Computed values

Compound & Space group & System & Functional & Remark & Result \\
\hline
alpha-Al2O3 & R-3c & C on O's site next to Ga on Al's site, charge -1, C1 symmetry & RPBE at r2SCAN's lattice & - & length of the defect's C-Ga bond 1.849 angstrom \\
the gas-phase dissociation ZnMe(OH) → ZnMe + OH & - & - & ωB97M-V//ωB97X-D3(BJ) & not checked against measurements & bond strength (BDE, 0 K) 4.37 eV \\
Ir adatom on free-standing 1H-phase MoS$_{2}$ monolayer under 4% biaxial tension with a top-face and a bottom-face S vacancy placed as close as possible & - & where it lands, in a periodic sheet of 79 atoms & HSE06+rVV10 on r2SCAN+rVV10 geometries & - & highest occupied eigenvalue aligned to the electrostatic vacuum potential on the atom's side -6.19 eV; lowest unoccupied molecular orbital (LUMO) energy with respect to the vacuum on the atom's side of the sheet -5.22 eV \\
amorphous oxide with a metal composition of In:Ga:Zn = 4:2:3 & - & O atom (bonded to 2 In and 2 Ga; 3.03 Å from the defect) at an O vacancy holding one H (charge -1; as H on metal; the missing O was bonded to 2 In and 1 Ga; nearest metals Ga at 1.7 Å, In at 2.1 Å, Zn at 2.7 Å, In at 3.4 Å and Zn at 3.5 Å) & DFT-r2SCAN & not checked against measurements; a learned potential made the glass; it may ionize in a larger cell; metals trap two of the electrons, and in HSE06 such forms are almost never as stable as charge +1; includes a lasting rearrangement of the glass; without the cell's charged background, about 0.2 eV higher per unit of positive charge; with the core hole its sign may differ & initial-state oxygen 1s core-electron binding energy minus its mean value in the film without defects 0.48 eV; initial-state O 1s core-level shift (CLS) from the same atom's binding energy in the pristine structure -0.12 eV \\
sinoite (disilicon dinitride oxide) & - & defect pair of a H interstitial and a H interstitial, in its lowest form at each charge & DFT-r2SCAN & the pair may not be bound; not checked against measurements & ε(2+/0) − E$_{v}$ 1.03 eV; shift per unit pressure of the (+2/0) defect level measured from the valence band edge, E$_{T}$ − E$_{V}$ 39 meV/GPa; shift per unit pressure of the (+2/0) trap depth measured from the conduction band edge, E$_{C}$ − E$_{T}$ 27 meV/GPa \\
alpha-quartz silicon dioxide & P3$_{2}$21 & interstitial O, charge +1, spin 1/2, about C1 symmetry, nucleus: O with 1 O at 1.31 Å and 1 Si at 1.78 Å, with the most spin & r2SCAN on HSE06 geometries & in a test radical the isotropic part was over 25% off the all-electron value & ¹⁷O hyperfine coupling (A$_{xx}$ + A$_{yy}$ + A$_{zz}$)/3 -59.0 MHz; anisotropic ¹⁷O hyperfine coupling constant b (A∥ = a + 2b) -82.4 MHz \\
cubic dysprosium(III) oxide & - & Zr at the Dy position, on the 8a site with 6 O neighbours at a mean 2.28 Å & r2SCAN with HSE06 band edges & a further charge may be stable; this method missed its lab check & max. stable charge state q 1 e; lower limit of the stable charge states 0.00 e \\
YCu2Ge2 & I4/mmm & r2SCAN structure & DFT-PBEsol & - & ballistic-limit conductance per cross-sectional area, current crossing the (001) plane 0.454 ×10¹⁵ S/m²; ballistic-limit conductance per cross-sectional area, current crossing the (100) plane 0.434 ×10¹⁵ S/m²; ballistic-limit conductance per cross-sectional area, current crossing the (110) plane 0.422 ×10¹⁵ S/m²; ballistic-limit conductance per cross-sectional area, current crossing the (101) plane 0.440 ×10¹⁵ S/m²; ballistic-limit conductance per cross-sectional area, current crossing the (111) plane 0.426 ×10¹⁵ S/m² \\
suspended 5-cation-layer-thick membrane cut parallel to the (110) plane of polar orthorhombic HfO$_{2}$ (Pmn2_1) & - & indexed on a 3.4 × 5.1 × 3.8 Å cell, at -1.5% biaxial strain, bare & r2SCAN+rVV10 & not checked against measurements & projection of the mid-slab polar displacement onto its bulk direction, normalized by the bulk magnitude 103 %; magnitude of the in-plane cation–anion polar displacement at the film center 0.298 angstrom; magnitude of the relative cation–anion displacement along the surface normal in the middle of the slab 0.000 angstrom \\
Co(allyl)(g) + e⁻ → Co(g) + allyl⁻(g) & - & - & r2SCAN-D4//ωB97X-D3(BJ) & not checked against measurements & thermodynamic threshold energy at 0 K 1.49 eV \\
clean (110) facet of W & - & reaction [S]* + Mo(PhEt)2 → [S]Mo(PhEt)* + PhEt (Mo(PhEt)2 = bis(ethylbenzene)molybdenum) at a full inhibitor layer of butanethiol (bound by BuSH → C4H9* + S* + ½ H2; 2.7 per nm²), 1.48 nm² cell, gas at 10 Pa & transition-state theory on r2SCAN+rVV10 & not checked against measurements; from a constrained structure, not a true saddle; with estimated vibrations & log10(A / s⁻¹) for the reaction from the adsorbed state at 250 °C 11.6; log10 of the surface reaction rate constant relative to the adsorbed state, k in s⁻¹, T = 250 °C -9.6 \\
gas-phase ion-pair formation e⁻ + SiCl3(OPh) → SiCl3⁻ + OPh⁺ + e⁻ & - & - & r2SCAN-D4//ωB97X-D3(BJ) & not checked against measurements & thermodynamic threshold energy at 0 K 9.94 eV \\
gas-phase dissociation ZrCl4(thf) → ZrCl3(thf) + Cl & - & thf: tetrahydrofuran & PBE0-D3(BJ)//ωB97X-D3(BJ) & not checked against measurements & bond strength (BDE, 0 K) 4.70 eV \\
the aqueous reaction NH3 + Si(OH)2(OSiH3)2 → Si(OH)2(NH2)(OSiH3) + SiH3(OH) & - & undissociated molecules at 1 mol/L in pure water, no explicit solvent & LC-ωPBE-D3(BJ)/SMD//B3LYP-D4 & checked against only a few measurements & G(products) − G(reactants) at 25 °C 49.7 kJ/mol \\
orthorhombic yttrium trifluoride & Pnma & Sn at the Y position & DD-RSH-CAM & this method missed its lab check & max. stable charge state q 1 e \\
4H-CaSnO$_{3}$ & - & stress-free & HSE06 on r2SCAN+rVV10 geometries & not checked against measurements; the 4H hexagonal cell's phonons weren't tested & ΔE vs. perovskite 383.0 meV per formula unit \\